Calculated properties

At the rev-vdW-DF2 level, Ge2SbGaTe5 (P3m1) (-1.5% biaxial strain in the (0001) plane) shows an average in-plane stress (tensile positive) of -1.086 GPa. At the DFT-PBE level, pyrochlore Cd₂Sb₂O₇ ((001) biaxial strain, ε = -3%) shows an average in-plane stress (tensile positive) of -9.234 GPa.